{"compound": "amorphous InGaZnO4 of low density (5.24 g/cm³)", "system": "Ga atom (bonded to 4 O; 3.98 Å from the defect) at interstitial H (charge -1; as a hydroxyl; nearest metals Zn at 2.4 Å, Zn at 2.4 Å, Ga at 2.7 Å, In at 3.0 Å and Zn at 3.4 Å)", "method": "LAK on r2SCAN geometries", "remark": "such values missed their lab check; a learned potential made the glass; metals trap two of the electrons, and in HSE06 such forms are almost never as stable as charge +1; includes a lasting rearrangement of the glass", "C_Q(⁷¹Ga) [MHz]": -16.6}